Calculated properties

Ca2Pd5Zn2Ga [P4/mbm] by r²SCAN -> interband ε2 (0.5 eV) 41, interband ε2 (0.75 eV) 29, interband ε2 (1 eV) 45, interband ε2 (1.25 eV) 40, interband ε2 (1.5 eV) 23, interband ε2 (2 eV) 11